crystal	method	remark	activation barrier relative to the adsorbed reactant [eV]
Mo(CO)5* dissociation to Mo(CO)4* + CO* on Mo3Si(110)-Si	optB88-vdW//rev-vdW-DF2	the same calculation in rev-vdW-DF2 missed its lab check; a bond is so stretched that an adsorbate may be little more than its pieces; the saddle is mainly another motion than the bond's breaking	0.21